Within r²SCAN on r²SCAN+rVV10 geometries, a surface Si atom (bonded to 3 N, and to N of the adsorbate; 0.3 Å below the adsorbate-free surface's top heavy atom) beside intact adsorbed pyridine on clean (0001) surface of β-Si$_3$N$_4$ (adsorbed at a surface density of 0.67 × 10¹⁴ per cm²) (remark: the surface is metastable, as it has a lower form) is found to have a Bader charge of Si (ground state) of 3.04 e and a Bader charge of Si (with the core hole, counting its charge) of 2.93 e.
Within DFT (r2SCAN), the ($\mathrm{F_{O}}$–$\mathrm{Ge_{Si}}$) defect complex in alpha-quartz SiO$_2$ (charge -1, atom: Si with 3 O at 1.65 to 1.70 Å, 1 F at 1.69 Å and 1 Ge at 2.50 Å, 1.3 Å from the defect) is found to have a Bader charge of Si (ground state) of 3.05 e and a change in the Bader charge of Si (from the perfect crystal) of -0.21 e.
A surface Si atom (bonded to 3 Si, and to Pt of the adsorbate; 0.2 Å below the adsorbate-free surface's top heavy atom) beside intact adsorbed Pt(MeCp)Me3 on bare Si(100), with buckled dimers (p(2×2)) (coverage 0.85 per nm²) was studied in r²SCAN on r²SCAN+rVV10 geometries (remark: partly dissociated, with a bond stretched by over 18%; at best metastable, as a reacted form is lower), where its Bader charge of Si (ground state) equals 0.40 e and its Bader charge of Si (with the core hole, counting its charge) equals -1.09 e.
A $\mathrm{Si_{i}}$ center in 4H-SiC in P6$_3$mc (4H polytype, charge 0, on the Si site with 4 C at 1.89 to 1.90 Å, atom: Si with 4 C at 1.88 to 1.95 Å and 1 Si at 2.40 Å, bonded to the defect's own Si) was studied in DFT (r2SCAN), where its Bader charge of Si (ground state) equals 2.70 e and its change in the Bader charge of Si (from the perfect crystal) equals -0.04 e.
A surface Si atom (bonded to 4 Ni and Si, and to Si of the adsorbate; 0.1 Å above the adsorbate-free surface's top heavy atom) beside intact adsorbed SiH3Cl on bare Pnma-NiSi(010) (shortest cell edge along b) (adsorbed at a surface density of 0.89 × 10¹⁴ per cm²) was studied in r²SCAN on r²SCAN+rVV10 geometries (remark: the thin slab distorts; the surface is metastable, as it has a lower form; partly dissociated, with a bond stretched by over 18%; at best metastable, as a reacted form is lower), where its Bader charge of Si (ground state) equals 0.35 e and its Bader charge of Si (with the core hole, counting its charge) equals -0.74 e.
A surface Si atom (bonded to H, 3 Co and 2 Si; level with the adsorbate-free surface's top heavy atom) beside reacted H2 (split into 2 × H (on Co and Si)) on uncovered (111) face of CoSi$_2$ with a terminal silicon–cobalt–silicon trilayer (adsorbed at a surface density of 0.91 × 10¹⁴ per cm²) was studied in r²SCAN on r²SCAN+rVV10 geometries (remark: other products may be lower), where its Bader charge of Si (ground state) equals 0.84 e and its Bader charge of Si (with the core hole, counting its charge) equals -0.19 e.
Within r²SCAN on r²SCAN+rVV10 geometries, a surface Si atom (bonded to Si and 4 Ti, and to Hf of the adsorbate; 0.2 Å above the adsorbate-free surface's top heavy atom) beside intact adsorbed HfCp(NMe2)3 on TiSi$_2$(001) (Strukturbericht C54, clean surface) (adsorbed at a surface density of 0.64 × 10¹⁴ per cm²) (remark: the thin slab distorts; the surface is metastable, as it has a lower form; partly dissociated, with a bond stretched by over 18%) is found to have a Bader charge of Si (ground state) of -0.73 e and a Bader charge of Si (with the core hole, counting its charge) of -1.15 e.